First-principles data

Formula & Space group & System & Theory & Remark & Result \\
\hline
Ge1 Ni1 Pt1 Si1 & Pm & +3% biaxial strain in the (001) plane & WC & - & density of states within about 0.2 eV of the Fermi energy 0.332 states/eV per atom \\
Nb1 S7 Se1 W3 & Pm & -1% biaxial strain in the (001) plane & DFT-LDA & - & strain energy 3.260 meV/atom; average in-plane normal stress (+ tensile, − compressive) -3.103 GPa \\
Co1 Fe3 Ga2 V2 & R3m & - & MACE-MPA-0 (machine-learned potential) & - & second-order elastic constant C44 80.16 GPa; polycrystalline Poisson's ratio ν (Hill average) 0.296; longitudinal sound velocity v_l (polycrystalline) 6.261 km s⁻¹; shear sound speed (polycrystalline) 3.372 km s⁻¹; Debye temperature (elastic) 491.0 K \\
ordered Sn0.25Ge0.25Si0.5O2 & C2 & -2.4% biaxial strain in the (100) plane & DFT (PBE) & - & a-axis length 7.365 angstrom; lattice parameter b 7.092 angstrom; lattice parameter c 7.181 angstrom; D_calc 3.325 g/cm^3; mean nearest-neighbour (NN) spacing 1.674 angstrom; distance from silicon to the closest atom in its first coordination shell 1.636 angstrom \\
In1 N3 Sc2 & P-3m1 & -2.4% biaxial strain in the (0001) plane & PET-MAD-S 1.6 (machine-learned potential) & without LO-TO splitting & highest Γ-point phonon frequency 683 cm-1 \\
Hf5 N6 Nb1 & C2/m & -0.75% biaxial strain in the (001) plane & DFT (PBE) & - & atomic volume 11 Å^3/atom \\
Ca1 Se1 Te1 Zn1 & R3m & - & TPSS & doubtful: it includes the strain energy of another functional's geometry & formation energy -1.0 eV per atom \\
SnSi4CGe4 & R3m & - & PET-MAD-S 1.6 (machine-learned potential) & without LO-TO splitting & highest Γ-point phonon frequency 626 cm-1 \\
Mg2 O3 Zn1 & P-3m1 & -0.75% biaxial strain in the (0001) plane & DFT (PBEsol) & - & atomic volume 9 Å^3/atom \\
FeAu7 & I4/mmm & +2% uniaxial strain along [110], other dimensions held & EAM (force field) & - & strain energy 3.996 meV/atom; σ (uniaxial, tension positive) 3.871 GPa \\
Au1 In1 Sn3 & Cc & - & LAK & - & density of states within about 0.2 eV of the Fermi energy 0.340 states/eV per atom \\
ordered Cd0.375Mg0.625S & P3m1 & - & PET-MAD-S 1.6 (machine-learned potential) & - & formation energy -1.4 eV per atom \\
P4 Sr3 & Fdd2 & +4.5% uniaxial strain along [001], other dimensions held & DFT (PBEsol) & - & strain energy 11.75 meV/atom; σ (uniaxial, tension positive) 3.229 GPa \\
Ni1 V2 & Fm-3m & at 12 GPa & MEAM (force field) & without LO-TO splitting & highest Γ-point phonon frequency 336 cm-1 \\
La3Al3N2O6 & Cm & +2.4% uniaxial strain along [001], other dimensions held & DFT (PBEsol) & doubtful & m_h* (harmonic average over directions) 3.952 m0 \\
Br2 Cl1 Ge3 I6 Rb3 & Cm & +1.5% biaxial strain in the (001) plane & DFT (PBEsol) & - & atomic volume 37 Å^3/atom \\